{"compound": "FeCo9", "space_group": "P-6m2", "method": "r²SCAN", "DOS near E_F (about ±0.4 eV) [states/eV per atom]": 0.787, "spin polarization near the Fermi level [%]": -67.96, "largest single-site spin moment (m_max) [μ_B]": 2.845}
{"compound": "rhombohedral ZrNb3C4", "space_group": "R-3m, #166", "method": "r²SCAN", "length of lattice vector a [Å]": 3.206, "lattice constant c [Å]": 31.43}
{"compound": "cubic CrRh7", "space_group": "Fm-3m, #225", "system": "point defect V_Cr[0], 32-atom cell, Rh-rich", "method": "r²SCAN", "remark": "doubtful", "ΔE_f [eV]": 1.3}
{"compound": "Zr4RuAlC2", "space_group": "P-6m2", "method": "PET-OMat-S (machine-learned potential)", "E_form [eV per atom]": -0.6}
{"compound": "MnFe4Pt3Ni4", "space_group": "Pmmm", "system": "neutral Ni vacancy (next to 6 Fe, 2 Ni and 4 Pt), 48-atom cell, from the pure elements", "method": "r²SCAN", "ΔE_f [eV]": 1.7}
{"compound": "hexagonal CaNi3Si2", "space_group": "P6/mmm, #191", "system": "point defect Zr_Ca, 1 in 6", "method": "HSE06", "remark": "doubtful: it includes the strain energy of another functional's geometry", "substitution energy [eV]": -0.5}
{"compound": "Ti4RhAg", "system": "(110) film, about 8 Å thick, with Cu for the outermost Rh", "method": "r²SCAN", "magnetization M [μB/atom]": 0.4}
{"compound": "monoclinic Sc3PTe", "space_group": "P21/m, #11", "system": "(010) surface plane, 3.9 Å film", "method": "HSE06", "remark": "doubtful: it includes the strain energy of another functional's geometry", "surface formation energy [J m-2]": 1.1}
{"compound": "hexagonal Sc2Ni3Si", "space_group": "P63/mmc, #194", "method": "PBEsol", "volume per atom [Å3/atom]": 13}
{"compound": "SnGe", "space_group": "P21", "system": "neutral Ge vacancy (site 1 of 3), 24-atom cell", "method": "PBEsol", "calculated energy of the lowest unoccupied state relative to the highest occupied state [eV]": 0.000}
{"compound": "orthorhombic ordered GaAs0.375Sb0.625", "space_group": "Amm2, #38", "system": "point defect Ga_As[0] (site 2 of 2), 32-atom cell, from the pure elements", "method": "r²SCAN", "ΔE_f [eV]": 1.7}
{"compound": "monoclinic Cs2Al2P2S", "space_group": "C2/m, #12", "system": "point defect P_S[0], 35-atom cell", "method": "LDA", "calculated energy of the lowest unoccupied state relative to the highest occupied state [eV]": 0.269}
{"compound": "tetragonal Zr2AsN", "space_group": "P4/mmm, #123", "method": "PET-OMat-S (machine-learned potential)", "K_0 [GPa]": 162}
{"compound": "triclinic HfSSe", "space_group": "P1, #1", "system": "point defect Sb_Se (site 1 of 5), 1 in 10", "method": "r2SCAN+D3(BJ)", "substitution energy [eV]": 2.9}
{"compound": "monoclinic MoRh4", "space_group": "C2/m, #12", "system": "point defect W_Mo, 1 in 6", "method": "rev-vdW-DF2", "DOS near E_F (about ±0.4 eV) [states/eV per atom]": 1.126}
{"compound": "cubic RhCu7", "space_group": "Fm-3m, #225", "system": "point defect Rh_Cu[0] (next to 10 Cu and 2 Rh), 32-atom cell", "method": "r²SCAN", "DOS near E_F (about ±0.4 eV) [states/eV per atom]": 0.475}
{"compound": "trigonal ordered In0.25Al0.75As", "space_group": "P3m1, #156", "system": "(11-20) surface plane, 10.2 Å film", "method": "HSE06", "average distance from each atom to its closest neighbor [Å]": 2.457, "slab thickness between the outermost nuclei [Å]": 9.030, "closest atom–atom distance [Å]": 2.393}
{"compound": "V3Al", "space_group": "Fm-3m", "system": "neutral V vacancy (next to 8 V), 32-atom cell", "method": "r²SCAN", "remark": "doubtful: the average over energy may be far from the value at the Fermi level itself, and can even change the other way", "DOS near E_F (about ±0.4 eV) [states/eV per atom]": 0.953}
{"compound": "Ti5Rh4Pt", "space_group": "P4/mmm", "system": "(110) surface, 4.1 Å film", "method": "r²SCAN", "workfunction [eV]": 4.2}
{"compound": "trigonal ordered W0.75Mo0.25Se0.75Te1.25", "space_group": "P3m1, #156", "system": "point defect Nb_W (next to 6 Se), 1 in 9", "method": "r2SCAN0", "remark": "doubtful", "cell spin magnetic moment [μ_B]": 0.333, "largest single-site spin moment (m_max) [μ_B]": 0.060}
{"compound": "monoclinic ordered TaW0.5Mo0.5N2", "space_group": "P2/m, #10", "system": "point defect Hf_Ta (site 2 of 2), 1 in 8", "method": "r²SCAN", "DOS near E_F (about ±0.4 eV) [states/eV per atom]": 0.368}
{"compound": "TaCr2", "space_group": "Fd-3m", "system": "Na substituting for Cr, 1 in 16", "method": "r²SCAN", "substitution energy [eV]": 4.6}
{"compound": "orthorhombic Y2ScAu", "space_group": "Imm2, #44", "system": "(010) surface plane, 12.7 Å film", "method": "LDA", "calculated bandgap energy [eV]": 0.0}
{"compound": "InAlO3", "space_group": "Pnma", "system": "(100) surface, 10.5 Å film", "method": "r²SCAN", "IP [eV]": 7.0}
{"compound": "BaPtNiAl5", "space_group": "Imm2", "system": "(100) surface, 8.2 Å film", "method": "r²SCAN", "DOS near E_F (about ±0.2 eV) [states/eV per atom]": 0.565}
{"compound": "tetragonal Cu2ZnSnS4 (copper zinc tin sulfide)", "space_group": "I-4, #82", "system": "point defect Se_Cu (site 1 of 2), 1 in 8", "method": "r²SCAN", "remark": "doubtful: a label or description may not fit the structure that was computed", "⟨d_NN⟩ (dopant site, 4-fold coordination) [Å]": 2.697}
{"compound": "orthorhombic ordered InP0.125As0.375Sb0.5", "space_group": "Pmm2, #25", "method": "PET-OMat-S (machine-learned potential)", "E_form [eV per atom]": -0.2}
{"compound": "cubic Ba2NbSnO6", "space_group": "Fm-3m, #225", "method": "PBEsol", "transverse sound velocity v_t of the polycrystalline aggregate [km/s]": 3.134, "Θ_D (elastic) [K]": 424.9}
{"compound": "Zr2TiSe3Te3", "space_group": "Cm", "method": "HSE06", "DOS near E_F (about ±0.4 eV) [states/eV per atom]": 0.170}
{"compound": "tetragonal ScRhAu2", "space_group": "I4/mmm, #139", "system": "point defect Zr_Sc, 1 in 9", "method": "HSE06", "DOS near E_F (about ±0.4 eV) [states/eV per atom]": 0.259}
{"compound": "hexagonal chromium disilicide", "system": "(0001) surface plane, 12.6 Å film", "method": "rSCAN", "remark": "doubtful: it includes the strain energy of another functional's geometry", "surface formation energy [J m-2]": 2.0}
{"compound": "orthorhombic SrYAgSSe2", "space_group": "Cmcm, #63", "method": "PBEsol", "calculated bandgap energy [eV]": 1.3}